First-principles data

Compound; Symmetry; Theory; Remark; ΔH_mix relative to SiC (F-43m) and SiGe (F-43m) [meV atom⁻¹]
Si2GeC; P-4m2; DFT-r2SCAN; doubtful: it includes the strain energy of another functional's geometry; 455.5
Si8Ge3C5; I-4m2; MACE-MPA-0 (machine-learned potential); doubtful: the cell and its end members may not have kept one structure; 387.0